Q: What does HSE06 give for Hf7O16Sr2 in R-3?
A: The calculated least direct gap is 6.35 eV.

Task: estimate the HSE06 result for CLaO in C2/m.
Answer: calculated least direct gap 4.34 eV

Q: What does HSE06 give for Ca3MoO6 in P2_1/c?
A: The calculated least direct gap is 4.12 eV, the density is 4.06 g/cm³ and the energy above competing phases is 21 meV/atom.

Q: What does HSE06 give for C2K2O4 in Pbam?
A: The calculated least direct gap is 4.38 eV.

Q: What does HSE06+D3 give for Pd3Sb4Zr3 in I-43d?
A: The calculated least direct gap is 1.19 eV, the density is 9.16 g/cm³ and the energy above competing phases is 2 meV/atom.

Q: What does HSEsol give for Ag2SSnTe3Zn in Cm?
A: The calculated least direct gap is 0.46 eV, the calculated band gap with spin-orbit coupling is 0.35 eV, the density is 5.90 g/cm³ and the energy above competing phases is 70 meV/atom.

Task: estimate the HSE06 result for BeSe4Zn3 in P-43m.
Answer: calculated least direct gap 3.04 eV and calculated band gap with spin-orbit coupling 2.90 eV

Task: estimate the HSE06 result for As2Cs2O8Zr in Pnma.
Answer: calculated least direct gap 5.65 eV

Q: What does HSE06 give for Cd2MgSe4Zn in I-4?
A: The calculated least direct gap is 2.16 eV, the calculated band gap with spin-orbit coupling is 2.03 eV, the density is 4.89 g/cm³ and the energy above competing phases is 7 meV/atom.

Task: estimate the HSE06 result for Sr12Al14O33 in P1.
Answer: calculated least direct gap 4.03 eV

Q: What does HSE06 give for Al2GeS in I-42d?
A: The calculated least direct gap is 2.13 eV, the calculated band gap with spin-orbit coupling is 1.76 eV, the density is 3.00 g/cm³ and the energy above competing phases is 47 meV/atom.

Q: What does HSE06 give for ordered Cd0.75Zn0.25Se in P-43m?
A: The calculated least direct gap is 1.69 eV and the calculated band gap with spin-orbit coupling is 1.56 eV.

Q: What does HSE06 give for CsTe3YZn in Cmcm?
A: The calculated least direct gap is 2.18 eV.

Task: estimate the HSE06 result for NaNb3O6 in Immm.
Answer: calculated least direct gap 0.93 eV, calculated band gap with spin-orbit coupling 0.29 eV, density 5.58 g/cm³ and energy above competing phases -29 meV/atom

Task: estimate the HSE06 result for TlGe3SbTe5 in R3m.
Answer: calculated least direct gap 0.74 eV and calculated band gap with spin-orbit coupling 0.27 eV

Q: What does HSE06 give for B3InO6 in C2?
A: The calculated least direct gap is 5.59 eV and the calculated band gap with spin-orbit coupling is 5.28 eV.

Task: estimate the HSE06 result for Ag2MgGeSe4 in I-4.
Answer: calculated least direct gap 1.56 eV and calculated band gap with spin-orbit coupling 1.50 eV

Task: estimate the HSE06 result for AgHg2InTe4 in I-42m.
Answer: calculated least direct gap 0.48 eV and calculated band gap with spin-orbit coupling 0.20 eV

Q: What does HSE06 give for Ba2CaO6Se in Fm-3m?
A: The calculated least direct gap is 4.27 eV and the calculated band gap with spin-orbit coupling is 4.26 eV.

Q: What does HSE06 give for kanonaite (AlMnO5Si)?
A: The calculated least direct gap is 4.14 eV.

Task: estimate the r²SCAN+U result for Mg3O8V2 in Cmce.
Answer: calculated least direct gap 3.74 eV
Measurements on Mg3O8V2 (Cmce) find an optical gap of 3.85 eV (fundamental absorption boundary, optical absorption).

Q: What does HSE06 give for O19Ta7Y in P-6c2?
A: The calculated least direct gap is 4.87 eV, the density is 8.32 g/cm³ and the energy above competing phases is -4 meV/atom.

Task: estimate the HSE06 result for Sr6HoSc(BO3)6 in R-3 (remark: 4f levels left out).
Answer: calculated least direct gap 6.63 eV

Q: What does HSE06 give for AsCd2Ge2P3 in C2?
A: The calculated least direct gap is 1.35 eV, the calculated band gap with spin-orbit coupling is 1.33 eV, the density is 4.82 g/cm³ and the energy above competing phases is 4 meV/atom.